Within scalar-relativistic Hartree-Fock, a neutral N atom interacting with a neutral Ba atom in vacuum (lowest state identified, spin-unrestricted SCF) (remark: unlike r2SCAN's) is found to have a net number of unpaired spins (0.25 Å apart) of 1.
LaRh6Ge4 (space group P-6m2, no. 187) (crystal structure from r2SCAN) was studied in r²SCAN + SOC, where its ballistic conductance per area (across the (0001) plane) equals 0.398 ×10¹⁵ S/m², its ballistic conductance per area (across the (10-10) plane) equals 0.309 ×10¹⁵ S/m², its ballistic conductance per area (across the (11-20) plane) equals 0.310 ×10¹⁵ S/m² and its ballistic conductance per area (across the (10-11) plane) equals 0.364 ×10¹⁵ S/m².
Within scalar-relativistic PBE0, an isolated pair of neutral Ga and Y atoms (lowest electronic state found, relative to the separate atoms) (remark: not checked against measurements) is found to have an interaction energy (2.2 Å apart) of 0.057 eV and an interaction energy (2.4 Å apart) of -0.970 eV.
Within r²SCAN+rVV10, MoCl5 adsorbed on a full inhibitor layer of isopropanol (bound by iPrOH + OH* → C3H7O* + H2O; 3.6 per nm²), less one molecule per cell, on a-Al2O3 slab with 7.2 surface OH per nm² (in-plane cell area 1.11 nm²) (remark: not checked against measurements; one patch of a glass that a learned potential made; the slab has a lower form) is found to have a molecular adsorption energy (negative if bound) of -1.01 eV.